{"compound": "orthorhombic Cu2 Fe2 Pt3", "space_group": "Cmmm", "method": "r²SCAN", "Fe 3d PDOS at EF (states/eV/Fe atom)": 0.83, "Pt 5d PDOS at EF (states/eV/Pt atom)": 0.31, "Cu 3d PDOS at EF (states/eV/Cu atom)": 0.16}
{"compound": "SrAg2InS4", "space_group": "I-42m", "method": "r²SCAN", "Ag 4d PDOS at EF (states/eV/Ag atom)": 0.27, "Sr 4d PDOS at EF (states/eV/Sr atom)": 0.045, "In 5s PDOS at EF (states/eV/In atom)": 0.008, "In 5p PDOS at EF (states/eV/In atom)": 0.034, "S 3p PDOS at EF (states/eV/S atom)": 0.33}